Calculated properties

Crystal, Case, Functional, m(S) within the atomic spheres at t = 92.17 fs [Bohr magnetons]
"reconstructed m-HfO2(001), clean until 2.8 O per nm² were replaced by S", "recoil ejection of S from the surface, T = 0 K, cell area A = 1.06 nm², E_recoil = 8.662 eV, outward and ⊥ surface, outermost S bound to 2 substrate Hf atoms, single trajectory", r2SCAN molecular dynamics, 0.94